First-principles data

When NbLi$_{7}$O$_{6}$ (space group #1) (temperature: 300) is calculated with r²SCAN, the phonon thermal conductivity along the c axis at 300 K from r2SCAN Boltzmann transport calculations is 3.25 W m⁻¹ K⁻¹.
We ran r²SCAN on InMg$_{2}$SbO$_{6}$ (space group #146) (temperature: 300, grain: 20) and found that its phonon thermal conductivity along the c axis at 300 K from r2SCAN Boltzmann transport calculations is 10.53 W m⁻¹ K⁻¹.
We ran r²SCAN on Hg$_{3}$MgS$_{4}$ (space group #121) (temperature: 300) and found that its phonon thermal conductivity along the c axis at 300 K from r2SCAN Boltzmann transport calculations is 0.51 W m⁻¹ K⁻¹.
We ran r2SCAN+rVV10 on Zn$_{4}$CdSe$_{5}$ (space group #82) (temperature: 300) and found that its phonon thermal conductivity along the c axis at 300 K from r2SCAN Boltzmann transport calculations is 8.15 W m⁻¹ K⁻¹.
When BiLa$_{3}$O$_{6}$ (space group #14) (temperature: 300) is calculated with r²SCAN, the phonon thermal conductivity along the c axis at 300 K from r2SCAN Boltzmann transport calculations is 1.60 W m⁻¹ K⁻¹.
We ran r²SCAN on Cd$_{2}$HgO$_{3}$ (space group #12) (temperature: 300) and found that its phonon thermal conductivity along the c axis at 300 K from r2SCAN Boltzmann transport calculations is 6.62 W m⁻¹ K⁻¹.
We ran r²SCAN on rock-salt BaTe (space group #225) (temperature: 300) and found that its phonon thermal conductivity along the c axis at 300 K from r2SCAN Boltzmann transport calculations is 8.32 W m⁻¹ K⁻¹.
When Rb2Mg2Te3 (space group Pnma) (temperature: 300) is calculated with r2SCAN+rVV10, the phonon thermal conductivity along the c axis at 300 K from r2SCAN Boltzmann transport calculations is 0.57 W m⁻¹ K⁻¹.
When TaMgNdCaO$_{6}$ (space group #7) (temperature: 300) is calculated with r²SCAN, the phonon thermal conductivity along the c axis at 300 K from r2SCAN Boltzmann transport calculations is 3.81 W m⁻¹ K⁻¹.
When Al$_{2}$MgGeN$_{4}$ (space group #31) (temperature: 300) is calculated with r²SCAN, the phonon thermal conductivity along the c axis at 300 K from r2SCAN Boltzmann transport calculations is 91.76 W m⁻¹ K⁻¹.
We ran r2SCAN+rVV10 on CdInSbTe (space group Pmn21) (temperature: 300) and found that its phonon thermal conductivity along the c axis at 300 K from r2SCAN Boltzmann transport calculations is 4.71 W m⁻¹ K⁻¹.
We ran r²SCAN on Cd$_{4}$HgS$_{5}$ (space group #119) (temperature: 300) and found that its phonon thermal conductivity along the c axis at 300 K from r2SCAN Boltzmann transport calculations is 1.34 W m⁻¹ K⁻¹.
When GaCuTeS (space group #24) (temperature: 300) is calculated with r2SCAN+rVV10, the phonon thermal conductivity along the c axis at 300 K from r2SCAN Boltzmann transport calculations is 5.46 W m⁻¹ K⁻¹.
When InGeSe (space group R-3m) is calculated with r2SCAN+rVV10, the phonon thermal conductivity along the c axis at 300 K from r2SCAN Boltzmann transport calculations is 1.93 W m⁻¹ K⁻¹, the thermal-conductivity-weighted median phonon mean free path at 300 K from r2SCAN BTE calculations is 94.8 nm, the proportion of heat-carrying phonon scattering due to four-phonon interactions in an r2SCAN BTE calculation at 300 K is 12.9 % and the relative increase in κ$_{ph}$ at T = 300 K with all elements monoisotopic (r²SCAN including dispersion forces) is 4.5 %.
When SnMg$_{2}$GeN$_{4}$ (space group #7) (temperature: 300) is calculated with r²SCAN, the phonon thermal conductivity along the c axis at 300 K from r2SCAN Boltzmann transport calculations is 46.17 W m⁻¹ K⁻¹.
When Mg3CdS4 (space group Pmn21) (temperature: 300, grain: 20) is calculated with r²SCAN, the phonon thermal conductivity along the c axis at 300 K from r2SCAN Boltzmann transport calculations is 9.31 W m⁻¹ K⁻¹.